[RPBE ΔSCF on r2SCAN+rVV10 geometries] pristine (010) facet of Pnma NiSi (smallest lattice constant b), C atom (bonded to H, O and 2 C) of intact adsorbed AlMe2(OiPr), coverage 0.44 per nm² (remark: not checked against measurements; the thin slab distorts; the surface is metastable, as it has a lower form; at best metastable, as a reacted form is lower): core-level C 1s binding-energy shift (relative to C bonded to H, O and 2 C in gaseous AlMe2(OiPr), after adding the adsorbate-free surface's work function) = -0.61 eV
[optB88-vdW//rev-vdW-DF2] Al(C2H5)3 on the Al/Cu-terminated (101) facet of the θ phase of CuAl2 (remark: the same calculation in rev-vdW-DF2 missed its lab check; some starts fell apart, so it may be short-lived): adsorption energy, with more negative values meaning stronger binding = -1.23 eV, formation energy referenced to solid Al and gas-phase CH4 and H2 = 2.97 eV
[r2SCAN+rVV10] 4-atom titanium cluster on the bare (110) surface of rutile TiO2, lowest form found, unreacted with the surface (remark: this method missed its lab check; the intact adatom is only metastable; a larger cell may hold a lower, longer shape; rests on an intact structure that is metastable against reacting with the surface; its magnetic state differs between methods; depends on the slab's thickness): binding energy per atom relative to isolated adatoms (positive = bound) = -0.29 eV, energy cost of splitting off one atom as an isolated adatom = -0.08 eV
[harmonic transition-state theory on RPBE//rev-vdW-DF2] reaction Al(N(CH3)2)(acac)* → Al(acac)* + N(CH3)2* on Al/Cu-terminated η2-CuAl(001) (axes b < c < a), acac: acetylacetonate (remark: the saddle has no imaginary mode on a rigid slab): 200 °C forward rate constant, log10(k/s⁻¹) = 2.8, 300 °C forward rate constant, log10(k/s⁻¹) = 4.7, 400 °C forward rate constant, log10(k/s⁻¹) = 6.1, base-10 logarithm of the per-site reverse rate constant in s⁻¹ at 300 °C and unit coverages = 7.7
[HISS] baddeleyite-type HfO2, nearest-neighbor Sn_Hf–Li_i pair, net spin 0 μB at charge +1 and 1 μB at charge 0 (remark: one charge is never the lowest (negative U); the host also self-traps holes; from an extrapolated curve; such barriers missed their lab check, and real ones can be far lower): activation barrier for capture of a hole at charge 0, Marcus model = 2.45 eV
[DFT-PBEsol] B1-phase ZnS with Mg occupying 41.7% of cation sites, stress-free, one quasi-random Zn28Mg20S48 cell (remark: not checked against measurements): a lattice parameter = 5.091 Å
[DFT-r2SCAN] ordered Hf0.5Zr0.5O2 in #7, nearest-neighbor N_O–Ta_Hf pair, polar orthorhombic phase, Hf and Zr in alternate (001) planes, charge +2, at a 3-fold site of O, C1 symmetry, atom: the defect's N, with 1 O, 1 Ta, 1 Hf and 1 Zr as neighbours: on-site IFC along the stiffest principal axis (rest of the lattice fixed) = 24.2 eV/Å², on-site force constant along the intermediate principal axis (all other atoms fixed) = 14.1 eV/Å², self-force constant along the softest principal axis with the rest of the lattice frozen = 9.93 eV/Å²
[DFT-HSE06] zinc-blende GaAs in F-43m, Be migration by the interstitial mechanism, path: the lowest for long-range travel, charge +2: migration energy ΔE_m = 0.75 eV
[RPBE-D3//r2SCAN+rVV10] iPrOH adsorbed on bare GaN(10-10), coverage 1.01 per nm², reacted: split into C3H7O (on Ga) and H (on N), 1 O-H bond opened (remark: not checked against measurements; other products may be lower): reactive adsorption energy from the gas (negative if exothermic) = -2.21 eV
[r2SCAN+rVV10] a single Os adatom on monolayer MoTe2 (remark: the adatom is metastable, as it's lower once it enters or rearranges the surface): closest Te separation at the energetically most favourable adsorption site = 2.49 Å, adatom height at the lowest-energy site, relative to the outermost atom of the clean surface = 1.07 Å, Bader charge at the preferred adsorption site = -0.31 e, adatom spin moment magnitude (Hirshfeld) at the preferred adsorption site = 1.21 μB
[optB88-vdW on rev-vdW-DF2 geometries] Ni(111) (clean surface), ordered monolayer of the phosphonic acid C18H39O3P (R-PO(OH)2 → RPO3* + H2, R = octadecyl), 3.21 molecules per nm², 1 per cell (remark: this kind of calculation missed its lab check; such changes were mostly too negative; noisy by about 0.05 eV): ΔΦ = -0.88 eV
[HSE06 on r2SCAN geometries] non-crystalline InGaZnO4, In atom (bonded to 5 O; 3.27 Å from the defect) at interstitial H (charge +1; as a hydroxyl; nearest metals In at 2.5 Å, Zn at 2.5 Å, Zn at 2.5 Å, Ga at 2.8 Å and Zn at 3.1 Å) (remark: such values missed their lab check, which had only other elements; a learned potential made the glass): ¹¹⁵In nuclear quadrupole coupling constant (C_Q) = 195 MHz
[DFT-r2SCAN] amorphous indium zinc oxide with an atomic In:Zn ratio of 2:1, O atom (bonded to 4 In; 3.66 Å from the defect) at an O vacancy (charge 0; the missing O was bonded to 3 In and 1 Zn; nearest metals In at 2.0 Å, In at 2.1 Å, In at 2.5 Å, Zn at 2.8 Å and In at 3.0 Å) (remark: such values missed their lab check; a learned potential made the glass; it may ionize in a larger cell): oxygen-17 quadrupolar coupling C_Q = 1.68 MHz, asymmetry parameter η of the electric field gradient tensor = 0.82
[binary-encounter-Bethe (BEB) theory on Hartree-Fock orbitals with an ωB97M-V threshold] gaseous Cr(C2H4)(CO)4, name: tetracarbonyl(ethylene)chromium (remark: not checked against measurements): k_ion (Maxwellian electrons, k_BT = 2 eV) = 5.2e-16 m³/s, k_ion (Maxwellian electrons, k_BT = 3 eV) = 3.3e-15 m³/s, k_ion (Maxwellian electrons, k_BT = 5 eV) = 1.9e-14 m³/s, k_ion (Maxwellian electrons, k_BT = 10 eV) = 1.1e-13 m³/s
[r2SCAN+rVV10 on rev-vdW-DF2 geometries] Pt(111) (clean surface), ordered monolayer of the amine C18H39N (R-NH2 → RNH2*, R = octadecyl), 5 molecules per nm², 1 per cell (remark: this kind of calculation missed its lab check; such changes were mostly too negative): ΔΦ = -3.75 eV
[r2SCAN+rVV10 + transition-state theory with a kT/h prefactor] dangling bond of N3≡Ga• type near the SiO2 interface with both polar faces of GaN, 0.7 Å into the GaN from interface 1, the Ga face, (0001), of GaN against SiO2, total charge 0, reaction: among the atoms of Ga-F + H2O, a step that breaks Ga-O, Ga-F and O-H and forms Ga-O, Ga-O and F-H (remark: one path at one site in one model; a more direct path may be much lower; an end point may not be fully relaxed; may include a change elsewhere in the stack; not checked against measurements): common logarithm of the forward rate coefficient in s⁻¹, with zero-point correction, at 125 °C = -4.0, common logarithm of the forward rate coefficient in s⁻¹, with zero-point correction, at 400 °C = 3.1
[r2SCAN+rVV10] Ru(10-10) with 1.1×10¹⁴ cm⁻² F adsorbed on the terrace, etch step *RuO2 + *F → RuO2F(g) (the Ru is an adatom, and takes F from the terrace), 0.92 nm² cell (remark: its electronic state is in doubt; r2SCAN+rVV10's magnetism here may be an artefact): ZPE(TS) − ZPE(IS) = 0.00 eV
[DFT-r2SCAN] SiC in #186, substitutional C on the Si site at the C core of the vacancy Frank partial, 4H polytype, Burgers vector 1/4[0001], line along ⟨11-20⟩, fault plane (0001), lowest core structure found, one defect per 12.3 Å of line (remark: not checked against measurements): Fermi level above the bulk VBM at which the defect at the core changes between charge states +2 and +1 = 0.79 eV, Fermi level above the bulk VBM at which the defect at the core changes between charge states +1 and 0 = 1.02 eV
[rev-vdW-DF2//r2SCAN+rVV10] β-Si3N4(0001) surface with 6.0 NH2/nm² and 6.0 NH/nm², reaction CoCp(CO)2 → Co(C5H5)(CO)* + CO (neutral ligand's displacement), 1.50 nm² cell (remark: not checked against measurements; a spin crossing wasn't calculated; its electronic state is in doubt): activation barrier relative to the adsorbed state = 1.51 eV, saddle-point energy relative to the separated reactants = 1.05 eV, reverse reaction barrier relative to the adsorbed product state = 0.32 eV
[PBEsol on HSE06 geometries] baddeleyite (ZrO2), nearest-neighbor Ge_Zr–F_i pair, charge 0, spin 1/2, about C1 symmetry, nucleus: F with 3 Zr at 2.15 to 2.64 Å and 3 O at 2.40 to 2.46 Å, part of the defect, 2.4 Å from the atom with the most spin (remark: a lower, rearranged state exists): ∫(ρ↑ − ρ↓) dV over the atom's Voronoi cell = 0.001 electrons
[DD-PBE0 on HSE06 geometries] zircon-type HfSiO4, nearest-neighbor P_Si–H_i pair, charge -1, spin 1/2, about C1 symmetry (remark: this charge is never the stable one): total spin population on the H atoms = 0.09 electrons, total spin population on the Hf atoms = 0.06 electrons, total spin population on the O atoms = 0.38 electrons, total spin population on the P atoms = 0.44 electrons, total spin population on the Si atoms = 0.03 electrons
[r2SCAN+rVV10] Q³ α-cristobalite SiO2(101) surface (4.9 SiOH nm⁻²), gain peak (mostly the antisymmetric C-H stretch of CH3 bonded to N) in the infrared difference spectrum (after less before, reacting groups only, field normal to the surface, 20 cm-1 line width) of the step Ge-O-H* + Hf(NMe2)4 → Ge-O-Hf(NMe2)3* + HNMe2 (earlier: GeCl4 binds at O-H and loses Cl as HCl, then H2O replaces the grafted group's Cl with OH, releasing HCl (three times)), 1.6 nm² cell (remark: such values missed their lab check in r2SCAN+rVV10; the product may have lower forms): harmonic wavenumber = 2978 cm-1
[r2SCAN ΔSCF on r2SCAN+rVV10 geometries] clean C54-TiSi2(001), C atom (bonded to 2 H and 2 C; one of 2 alike) of intact adsorbed BuSH, coverage 0.64 per nm² (remark: not checked against measurements; the thin slab distorts; the surface is metastable, as it has a lower form; the hole is probably overscreened in this small cell): core-level C 1s binding-energy shift (relative to C bonded to 2 H and 2 C in gaseous BuSH, the lower in binding energy of 2 such, after adding the adsorbate-free surface's work function) = -1.11 eV, initial-state part of the C 1s shift (relative to C bonded to 2 H and 2 C in gaseous BuSH, the lower in binding energy of 2 such, after adding the adsorbate-free surface's work function) = 0.82 eV, final-state (screening) part of the C 1s shift (relative to C bonded to 2 H and 2 C in gaseous BuSH, the lower in binding energy of 2 such, after adding the adsorbate-free surface's work function) = -1.93 eV
[rev-vdW-DF2//r2SCAN+rVV10] elemental Fe in bulk form in Im-3m, etch reaction Fe(s) + 2 Hhfac(g) → Fe(hfac)2(g) + H2(g) (remark: only r2SCAN+rVV10 has a lab check's verdict): total reaction energy per atom removed = 0.22 eV
[r2SCAN on HSE06 geometries] MgO, point defect Mn_Mg, charge 0, spin 5/2, about Oh symmetry, nucleus: Mn with 6 O at 2.16 Å, part of the defect and with the most spin (remark: not checked against measurements): C_Q(⁵⁵Mn) = 0.00 MHz
[rev-vdW-DF2] cyclo[C(CH2CH3)CH2CH2CHCH] adsorbed on Ir(100) (remark: this method missed its lab check): reaction energy of formation from gaseous CH4 and gaseous H2 = 4.19 eV
[optB86b-vdW on r2SCAN geometries] Ti2AlN in #194, point defect Os_Ti (remark: not checked against measurements): solution energy of Os relative to bulk Os and bulk Ti = 2.73 eV
[r2SCAN+rVV10] bare diamond(100), with symmetric dimers (2×1), Si atom (in C4H12NSi; bonded to N and 2 C, and to C of the surface) of reacted SiMe3(NMe2) (split into C4H12NSi (on C) and CH3 (on C)), coverage 0.99 per nm² (remark: other products may be lower): length of the Si–N bond = 1.79 Å, minimum bond distance r_min(Si–C) = 1.87 Å, maximum bond distance r_max(Si–C) = 1.88 Å, adsorbate–substrate bond distance d(Si–C) = 1.95 Å, Δz above the uppermost heavy atom of the adsorbate-free surface = 2.0 Å
[PBEsol on rescaled r2SCAN geometries (VASP)] AlN in #216, Sb substituting for N at an intrinsic stacking fault (ISF) on (111), charge 0, relative to its site in the bulk (remark: not checked against measurements): E_site (hexagonal stacking, 0.3 Å from the fault midplane toward the anion face) = 0.321 eV, segregation energy in a hexagonally stacked layer 2.2 Å from the fault centre towards the cation face = 0.093 eV, E_seg (cubic stacking, 4.7 Å from the fault midplane toward the cation face) = -0.137 eV
[RPBE] regular Si-Si bond near the SiO2/relaxed Si0.5Ge0.5(001) interface, 0.7 Å into the Si0.5Ge0.5 from interface 2, total charge 0, reaction: Si-Si + H2O → Si-OH + H-Si (remark: one path at one site in one model; not checked against measurements): E_IS relative to neutral site + H2O(g) = 0.75 eV, transition-state energy relative to the isolated neutral site and gas-phase H2O = 2.37 eV, energy of the final state with respect to the neutral site plus free H2O = 1.04 eV
[B3LYP-D4/C-PCM] aqueous cleavage of the Si-O bond of Si(OH)3-OH by water (helped by H2PO4⁻), 3 further explicit waters, etchant at 1 mol/L, associative path (remark: this method missed its lab check): increase in Gibbs energy at 25 °C across the pair of points setting the barrier in ωB97M-V = 57.3 kJ/mol
[HSE06 ΔSCF on r2SCAN+rVV10 geometries] bare bixbyite Y2O3(111), F atom (in C5HF6O2; bonded to C; one of 5 alike) of reacted hexafluoroacetylacetone (enol) (split into C5HF6O2 (on Y) and H (on O)), coverage 0.52 per nm² (remark: not checked against measurements; other products may be lower): core-level F 1s binding-energy shift (relative to F bonded to C in gaseous Hhfac, a weighted mean over 6 such atoms) = -0.29 eV